{"compound": "NbGaF₆", "space_group": "P1̄, triclinic", "method": "DFT-PBEsol", "remark": "doubtful", "c [Å]": 6.322}
{"compound": "NaNiAsO4", "space_group": "R-3", "method": "r2SCAN+rVV10", "maximum local spin moment [μB]": 1.689}
{"compound": "AgNCO", "space_group": "P2₁/m, monoclinic", "system": "antimony atom occupying an oxygen lattice site (Sb_O), 1 out of 8", "method": "HSE06+D3(BJ)", "computed largest Eg near the Fermi energy [eV]": 1.616, "computed gap between the highest occupied and lowest unoccupied levels [eV]": 0.944, "net spin magnetisation per cell [μB]": 1}
{"compound": "Ba₂CN₂BrI", "space_group": "Cm, monoclinic", "system": "neutral missing barium atom (V_Ba) (site 2 of 2), 28-atom supercell", "method": "BEEF-vdW", "net spin magnetisation per cell [μB]": 1.991, "maximum local spin moment [μB]": 0.281}
{"compound": "SrTiO3", "space_group": "R-3c", "system": "neutral O vacancy, 40-atom cell", "method": "DFT-PBEsol", "remark": "doubtful: the moment doesn't fit the electron count, so bands are partly filled on this k-mesh", "net spin magnetisation per cell [μB]": 1.186, "maximum local spin moment [μB]": 0.153}
{"compound": "Ca₃Ni₇Zn₂", "space_group": "C2/m, monoclinic", "system": "indium atom occupying a zinc lattice site (In_Zn), 1 out of 6", "method": "optPBE-vdW", "remark": "doubtful: it includes the strain energy of another functional's geometry", "substitutional energy [eV]": 0.53}
{"compound": "SrAgBi", "space_group": "P63mc", "system": "(11-20) surface, 9.8 Å film", "method": "hybrid DFT (HSE06)", "remark": "doubtful: it includes the strain energy of another functional's geometry", "surface energy [J m⁻²]": 0.61}
{"compound": "Ag₈Cu", "space_group": "R3̄, rhombohedral", "system": "(0001)-oriented surface, 20.8 Å thick", "method": "DFT (r2SCAN)", "surface energy [J m⁻²]": 0.90}
{"compound": "PbN₂S₂", "space_group": "P2₁2₁2₁, orthorhombic", "system": "neutral missing nitrogen atom (V_N) (1-fold site), 40-atom supercell", "method": "hybrid DFT (HSE06)", "computed gap between the highest occupied and lowest unoccupied levels [eV]": 1.118, "net spin magnetisation per cell [μB]": 1, "maximum local spin moment [μB]": 0.406}
{"compound": "Ba₂Pd₄AuGe₃", "space_group": "P4̄m2, tetragonal", "system": "neutral missing germanium atom (V_Ge) (4-fold site), 30-atom cell, chemical potentials of the pure elements", "method": "DFT-PBEsol", "E_form [eV]": 0.91}
{"compound": "B1 CdO", "system": "(0 0 1)-oriented surface, 7.1 Å thick", "method": "DFT (r2SCAN)", "fraction of incident light absorbed by the unsupported film at 589 nm [%]": 2.674, "fraction of incident light absorbed by the unsupported film at 193 nm [%]": 13.67}
{"compound": "In₂Ga₂PAs₃", "space_group": "C2, monoclinic", "system": "neutral missing arsenic atom (V_As) (site 1 of 2), 32-atom supercell", "method": "DFT (r2SCAN)", "mean radial displacement of the defect's first coordination shell (positive outward) [Å]": -0.100, "largest atomic shift in the host crystal [Å]": 0.549}